First-principles data

Within DFT (PBEsol), Ag₃SF₂ (Immm) is found to have a mean atomic volume of 16 Å³ per atom. Within HSE06+D3, BrI (Cmcm) ((001) biaxial strain, ε = -1%) (remark: doubtful) is found to have a hole effective mass mh* harmonically averaged over directions of 1.443 m_0. copper aluminum diselenide (R3m) was studied in DFT (PBEsol), where its formation energy equals -0.5 eV per atom. PbZrO3 (Amm2) (+4.5% shear strain between [100] and [010]) was studied in hybrid DFT (HSE06), where its average distance from each atom to its closest neighbor equals 2.091 Å, its minimum first-shell distance around Pb equals 2.330 Å and its longest Pb–neighbour distance in the first coordination sphere equals 2.682 Å. Zr₄N₃ (Cmmm) ((001) biaxial strain, ε = -2.4%) was studied in PET-OMAD-S (machine-learned potential), where its total energy per atom referenced to zero strain equals 17.68 meV atom⁻¹ and its avg. in-plane stress (+ = tension) equals -9.061 GPa. Within HSE06+D3, Al₂In₂STe₃ (P3m1) ((0001) biaxial strain, ε = +2%) is found to have a calculated Eg of 1.0 eV. Within MACE-MPA-0 (machine-learned potential), uranium dibismuthide (Pnma) is found to have a bulk elastic modulus of 57 GPa. Within DFT (LDA), SbGaNAs (Pmm2) is found to have a calculated Eg of 0.0 eV.